r2SCAN run on Sr2Zn2O2TeSe (P3m1), at 300 K finished: frequency below which heat is carried (50%) = 55 cm-1, frequency below which heat is carried (90%) = 134 cm-1
r2SCAN run on AlGeP (P3m1) finished: electronic permittivity = 9.80, ionic permittivity = 1.57, refractive index = 3.13, birefringence = 0.079, reflectance below the gap = 0.266, electronic polarisability = 11.4 Å³ per formula unit
r2SCAN run on LiSr3NbO6 (R-3c) finished: rms displacement at 298 K (Li, c) = 0.151 Å, rms displacement at 298 K (Li, perpendicular to c) = 0.266 Å, rms displacement at 298 K (Sr, c) = 0.080 Å, rms displacement at 298 K (Sr, perpendicular to c) = 0.082 Å, rms displacement at 298 K (Nb, c) = 0.074 Å, rms displacement at 298 K (Nb, perpendicular to c) = 0.068 Å
r2SCAN with spin–orbit coupling run on N2O4 (P-1), holes finished: highest power factor over relaxation time (300 K) = 25 ×10¹⁰ W/(m K² s), highest power factor over relaxation time (600 K) = 47 ×10¹⁰ W/(m K² s), highest power factor over relaxation time (900 K) = 62 ×10¹⁰ W/(m K² s)
r2SCAN run on AgZnPS4 (I-4), at 300 K finished: frequency below which heat is carried in 100 nm grains (50%) = 37 cm-1, frequency below which heat is carried in 100 nm grains (90%) = 97 cm-1
r2SCAN+rVV10 run on BaGeS3 (P21/c) (remark: without LO-TO splitting) finished: highest zone-center phonon = 449 cm⁻¹
HSE06 with spin–orbit coupling run on SrBiCuOSe2 (P2_1/m), electrons finished: highest power factor over relaxation time (300 K) = 11 ×10¹⁰ W/(m K² s), highest power factor over relaxation time (600 K) = 18 ×10¹⁰ W/(m K² s), highest power factor over relaxation time (900 K) = 21 ×10¹⁰ W/(m K² s)
r2SCAN run on β-Ca2SiO4, at 300 K finished: lattice thermal conductivity (a) = 2.6 W/(m K), lattice thermal conductivity (b) = 3.4 W/(m K), lattice thermal conductivity (c) = 2.6 W/(m K)
r2SCAN run on Mg4Sb2O9 (P-3c1) finished: electron Frohlich coupling = 1.52, electron polaron binding = 124 meV, electron polaron mass = 0.51 m_e, hole Frohlich coupling = 4.88, hole polaron binding = 423 meV, mean longitudinal polar phonon = 80 meV
r2SCAN run on silver tantalum oxide Ag2Ta4O11 (R-3c) finished: highest polar longitudinal frequency = 890 cm-1
r2SCAN+rVV10 run on TlGdTe2 (R-3m), at 300 K finished: frequency below which heat is carried in 100 nm grains (50%) = 32 cm-1, frequency below which heat is carried in 100 nm grains (90%) = 118 cm-1
r2SCAN+U run on gillespite-type CaCrSi4O10 finished: mean on site force constant (Ca) = 115 N/m, mean on site force constant (Cr) = 251 N/m, mean on site force constant (Si) = 771 N/m, mean on site force constant (O) = 369 N/m
r2SCAN run on Rb2CrO4 (Pnma) finished: rms displacement along one axis at 298 K (Rb) = 0.143 Å, rms displacement along one axis at 298 K (Cr) = 0.113 Å, rms displacement along one axis at 298 K (O) = 0.164 Å
r2SCAN with spin–orbit coupling run on BaSrAg2Se2F2 (P4mm) finished: undoped Seebeck coefficient (a, 900 K) = -373 μV/K, undoped Seebeck coefficient (c, 900 K) = -944 μV/K
r2SCAN run on covellite CuS finished: highest mode slope = 5.7 cm-1/GPa, highest mode Gruneisen parameter = 1.13, least Gruneisen parameter of modes from 50 cm-1 = -0.2, bulk modulus = 89 GPa
PBEsol with spin–orbit coupling run on lanthanum magnesium antimonide LaMg2Sb2 (P-3m1) finished: resistivity rise at 300 K = 0.35 % per K, resistivity at 77 K = 9.9 μΩ cm, resistivity of 8nm wire along best of three axes at 300 K = 49 μΩ cm, current weighted mean free path at 300 K = 5.3 nm, Drude lifetime at 300 K = 10 fs, electronic thermal conductivity by Wiedemann Franz at 300 K = 15 W/(m K)